DFT results

compound	space group	system	theory	result	measured
purple gold (AuAl2)	-	uniaxially strained by -1.5% along [001]	PET-OMat-S (machine-learned potential)	softest optical mode frequency at q = 0 (negative if unstable) 198.1 cm-1	-
low cristobalite (silica)	-	uniaxially strained by -0.5% along [001]	SevenNet-0 (machine-learned potential)	softest optical mode frequency at q = 0 (negative if unstable) 30.89 cm-1	-
CdSnSSe	R3m	-	LDA	softest optical mode frequency at q = 0 (negative if unstable) 72.31 cm-1	-
hafnium ditelluride	P-3m1	-	r2SCAN+rVV10	softest optical mode frequency at q = 0 (negative if unstable) 94.10 cm-1	-
cubic perovskite lead hafnate	-	-	AM05	softest optical mode frequency at q = 0 (negative if unstable) -89.07 cm-1	-
Tl2CdGeTe4	I-42m	+2% uniaxial strain along [001], other dimensions held	PET-MAD-S 1.6 (machine-learned potential)	softest optical mode frequency at q = 0 (negative if unstable) 19.49 cm-1	-
PdPtSbPb	P3m1	-	PET-MAD-S 1.6 (machine-learned potential)	softest optical mode frequency at q = 0 (negative if unstable) 75.67 cm-1	-
Hf3Se2S4	P-1	-	PET-OMAD-S+D3(BJ) (machine-learned potential)	softest optical mode frequency at q = 0 (negative if unstable) 63.34 cm-1	-
La2InGaO6	R3	-	PBEsol	softest optical mode frequency at q = 0 (negative if unstable) 120.2 cm-1	-
gallium(II) sulfide	R-3m	ε = -3% along [1-100], all other strain components zero	PBE+D3(BJ)	softest optical mode frequency at q = 0 (negative if unstable) 69.48 cm-1	-
Ag2GaAlS4	I-4	+1.6% biaxial strain in the (001) plane	PET-OMAD-S (machine-learned potential)	softest optical mode frequency at q = 0 (negative if unstable) 35.58 cm-1	-
AgScOSe	I4_1md	-	MACE-MPA-0+D3(BJ) (machine-learned potential)	softest optical mode frequency at q = 0 (negative if unstable) -242.4 cm-1	-
TiSi	Cmmm	-	PBE	softest optical mode frequency at q = 0 (negative if unstable) 132.0 cm-1	-
wurtzite AlN	P63mc	+2.4% uniaxial strain along [0001]	PBEsol	softest optical mode frequency at q = 0 (negative if unstable) 229.9 cm-1; mean clamped-ion dielectric constant 4.606; n_avg (long-wavelength limit, mean over directions) 2.146	unstrained AlN (P63mc): electronic permittivity 4.6; unstrained AlN (wurtzite, P63mc): refractive index 2.2 (300 K)
lithium niobite (LiNbO2)	-	(11-20)-plane biaxial strain: +1%, cell clamped out of plane	PBEsol	softest optical mode frequency at q = 0 (negative if unstable) 63.97 cm-1; mean clamped-ion dielectric constant 8.541; n_avg (long-wavelength limit, mean over directions) 2.922	-
HfSc2BaO6	P4/mmm	-	SevenNet-0 (machine-learned potential)	softest optical mode frequency at q = 0 (negative if unstable) -283.0 cm-1	-